DFT results

Task: estimate the r2SCAN meta-GGA result for Re solute in RhAl (Pm-3m) (element-rich limits at μi = μi(pure element) or where a vacancy formation energy reaches zero, other compounds neglected) (remark: this method missed its lab check).
Answer: equilibrium activation energy for diffusion by the Rh vacancy mechanism, relative to its most stable site (Rh-rich limit) 6.49 eV, activation energy for Al-vacancy-mediated diffusion at equilibrium under Rh-rich conditions, referenced to the most stable site 4.02 eV, activation energy for Rh-vacancy-mediated diffusion at equilibrium under Al-rich conditions, referenced to the most stable site 4.71 eV and equilibrium activation energy for diffusion by the Al vacancy mechanism, relative to its most stable site (Al-rich limit) 9.37 eV